Simulation summary

With GGA-PBEsol, we obtain for CuSbS2O8 (Pm) (-0.8% biaxial strain in the (001) plane) an average volume per atom of 12.7 A^3/atom. With GGA-PBE, we obtain for MgHgS2 (P-4m2) an average volume per atom of 24.9 A^3/atom. Calculations on La2ScAlO6 (C2/m) ((100) biaxial strain, ε = -1.5%) with r²SCAN yield a m_e* of 0.90 mₑ. Calculations on AuGaSeTe (P4/mmm) with GGA-PBEsol (remark: doubtful) yield an electronic density of states near the Fermi level (within about 0.2 eV) of 0.646 states/eV per atom. Calculations on Cu2InGaO4 (P2/m) (-2% axial strain in the [100] direction) with DFT-LDA yield a distance from indium to the furthest atom in its first coordination sphere of 2.142 angstrom and an average transverse strain of 0.540 %. Calculations on RbLiFeO2 (C2/m) with r²SCAN yield a maximum site-projected spin moment of 3.520 μB. With DFT-LDA, we obtain for Na6SiWO8 (P2) ((100) biaxial strain, ε = -1%) (remark: doubtful) a hole effective mass (harmonic mean over directions) of 2.737 mₑ. Calculations on Cu3Au-type PtNi3 (P = 4 GPa) with GGA-PBE yield an average volume per atom of 12.0 A^3/atom. With r²SCAN, we obtain for PbMgSSe (P4/mmm) a ΔE_f of -0.96 eV/atom. With optB88-vdW, we obtain for 24R-silicon carbide (remark: doubtful: it includes the strain energy of another functional's geometry) a ΔE_f of -0.27 eV/atom. Experiment gives SiC (phase not stated) a formation enthalpy of -66.98 kJ/mol (298 K). Calculations on rock-salt ZrN (Fm-3m) with r²SCAN yield a ΔE_f of -1.94 eV/atom. Measurements on it find a formation enthalpy of -365.5 kJ/mol (298 K). Calculations on Pb2AsVO6 (Pmm2) with GGA-PBEsol yield a magnetization M of 0.04 μB/atom.